DFT results

When the (010) surface of monoclinic Mg2Nb2O7 (C2/m) (8.7 Å film) is calculated with N12-SX, the valence band maximum below the vacuum level is 8.16 eV.
When the (110) surface of monoclinic SrAg2Te2 (C2/c) (9.7 Å film) is calculated with r2SCAN+D3(BJ)-ATM, the valence band maximum below the vacuum level is 4.68 eV.
We ran HSE06 hybrid DFT on the (10-10) surface of TeO3 (R-3c) (4.3 Å film) (remark: doubtful: the cells may differ in a second way, such as a distortion that only some of them made, so their differences needn't come from the stated change) and found that its valence band maximum below the vacuum level is 10.24 eV.
We ran r2SCAN meta-GGA on the (100) surface of BaVNiP2 (I-4m2) (3.9 Å film) and found that its valence band maximum below the vacuum level is 4.05 eV.